r2SCAN+rVV10 run on wurtzite-structure AlN containing 8.33 at.% magnesium and 8.33 at.% titanium relative to total cations, (0001) film, ε_xx = ε_yy = -1%, single SQS cell (Al40Mg4Ti4N48) finished: effective coordination number of N = 3.9, mean bond length of N = 1.893 Å
r2SCAN+rVV10 run on zinc-blende-type GaN alloyed with Zn and Hf at cation fractions of 25% and 25%, respectively, σ = 0, single SQS configuration, Ga24Zn12Hf12N48 finished: effective coordination number of N = 3.9, mean bond length of N = 1.997 Å